Calculated properties

Q: What does HSE06-D3(BJ)//r²SCAN+rVV10 with a CCSD(T) cluster correction give for the etch step (*O)2SiF2 + H(g) → (*O)SiHF2 + *O• (H• breaking the Si-O back bond, from the Si side; once the site has reacted with 1 HF) on amorphous SiO2 slab terminated with OH at an areal density of 4.1 nm⁻² (starting coordination of one Si at the site: 2 F at 1.57, 1.58 Å + 2 O at 1.60, 1.61 Å, scissile bond 1.61 Å, A_cell = 1.45 nm²) (remark: not checked against measurements; one patch of a glass that a learned potential made; one site of one small amorphous model; the surface is metastable, as it has a lower form)?
A: The pre-reaction adsorption energy (negative = favorable) is -0.02 eV.